Calculated properties

DFT-HSE06 predicts that a nearest-neighbor Mg(Al)–Si(Al) pair in wurtzite aluminum nitride in P63mc (charge +1, spin 1/2, about C1 symmetry, nucleus: Al with 4 N at 1.86 to 1.91 Å, 1.91 Å from the atom with the most spin) has a ²⁷Al quadrupolar coupling constant of 5.68 MHz, a quadrupole asymmetry parameter of 0.50, a N↑ − N↓ in the atom's Voronoi cell of -0.004 electrons, a site-projected net spin of s character (PAW sphere) of -0.003 electrons, a local p-channel spin population (PAW-sphere projection) of -0.005 electrons and an integrated d spin density inside the atomic PAW sphere of 0.004 electrons.